Simulation summary

Compound & Space group & Method & Result \\
\hline
Li2CaSi4S4 & P-3m1, no. 164 & HSE06 hybrid DFT & calculated electronic band gap 1.56 eV \\
BaSr2Ca2Ge2N6 (11-2) surface & C2/m, no. 12 & r2SCAN meta-GGA & γ_surf 0.80 J/m² \\